{"formula": "ordered HgGeAs0.5P1.5", "sg": "C2", "case": "H interstitial", "xc": "r²SCAN, against HSE06's band edges", "formation energy of interstitial H⁺ at the valence-band top [eV]": 0.71}
{"formula": "luzonite-type In0.75Ga0.25As", "sg": "P-43m", "case": "H interstitial", "xc": "r²SCAN+rVV10, against HSE06's band edges", "formation energy of interstitial H⁺ at the valence-band top [eV]": 1.27}
{"formula": "CdTe", "sg": "P6222", "case": "interstitial H", "xc": "the study of a defect (r²SCAN+rVV10, against HSE06's band edges)", "formation energy of interstitial H⁺ at the valence-band top [eV]": 0.94, "defect's formation energy in mid-gap, under the growth that favours it [eV]": 1.40}
{"formula": "BaErAuSe3", "sg": "Cmcm", "case": "H interstitial", "xc": "the study of a defect (r²SCAN+rVV10, against HSE06's band edges)", "formation energy of interstitial H⁺ at the valence-band top [eV]": 1.04, "defect's formation energy in mid-gap, under the growth that favours it [eV]": 2.00}
{"formula": "AgCuHgSnSe4", "sg": "I-4", "case": "H interstitial", "xc": "r²SCAN, against HSE06's band edges", "formation energy of interstitial H⁺ at the valence-band top [eV]": 0.95}
{"formula": "Bi3O2Se3", "sg": "I4/mmm", "case": "H interstitial", "xc": "r²SCAN+rVV10, against HSE06's band edges", "formation energy of interstitial H⁺ at the valence-band top [eV]": 0.35}
{"formula": "BiIn3S4", "sg": "Cc", "case": "H interstitial", "xc": "r²SCAN+rVV10, against HSE06's band edges", "formation energy of interstitial H⁺ at the valence-band top [eV]": -0.02}
{"formula": "HgIn4As4Se", "sg": "R3m", "case": "interstitial H", "xc": "r²SCAN+rVV10, against HSE06's band edges", "formation energy of interstitial H⁺ at the valence-band top [eV]": 0.91}
{"formula": "velikite (Cu2HgSnS4)", "case": "H interstitial", "xc": "r²SCAN, against HSE06's band edges", "formation energy of interstitial H⁺ at the valence-band top [eV]": 0.80}
{"formula": "SrErAuSe3", "sg": "Cmcm", "case": "H interstitial", "xc": "the study of a defect (r²SCAN+rVV10, against HSE06's band edges)", "formation energy of interstitial H⁺ at the valence-band top [eV]": 1.00, "defect's formation energy in mid-gap, under the growth that favours it [eV]": 2.00}
{"formula": "NaAg4F5", "sg": "I4/m", "case": "H interstitial", "xc": "r²SCAN+rVV10, against HSE06's band edges", "formation energy of interstitial H⁺ at the valence-band top [eV]": -1.45}
{"formula": "Cd5ZnO6", "sg": "C2/m", "case": "interstitial H", "xc": "r²SCAN, against HSE06's band edges", "formation energy of interstitial H⁺ at the valence-band top [eV]": -0.86}
{"formula": "sulphotsumoite (Bi3Te2S)", "case": "H interstitial", "xc": "r²SCAN+rVV10, against HSE06's band edges", "formation energy of interstitial H⁺ at the valence-band top [eV]": 1.12}
{"formula": "ordered Mg0.25Hg0.5Cd0.25S", "sg": "I-42m", "case": "H interstitial", "xc": "r²SCAN+rVV10, against HSE06's band edges", "formation energy of interstitial H⁺ at the valence-band top [eV]": -0.09}
{"formula": "Cu2ZnSnTe2Se2", "sg": "C2", "case": "H interstitial", "xc": "r²SCAN+rVV10, against HSE06's band edges", "formation energy of interstitial H⁺ at the valence-band top [eV]": 1.33}
{"formula": "In2SbAs", "sg": "P-4m2", "case": "interstitial H", "xc": "r²SCAN+rVV10, against HSE06's band edges", "formation energy of interstitial H⁺ at the valence-band top [eV]": 1.29}